Simulation summary

low-density amorphous InGaZnO4 (5.53 g/cm³), In atom (bonded to 5 O; to 6 O without the defect; 3.39 Å from the defect) at interstitial H (charge -1; as a hydroxyl; nearest metals Ga at 2.3 Å, Ga at 2.4 Å, Ga at 3.0 Å, Ga at 3.0 Å and Ga at 3.1 Å)
functional: HSE06 on r²SCAN geometries
remark: such values missed their lab check, which had only other elements; a learned potential made the glass; metals trap two of the electrons, and in HSE06 such forms are almost never as stable as charge +1; includes a lasting rearrangement of the glass
quadrupole coupling C_Q of ¹¹⁵In: -119 MHz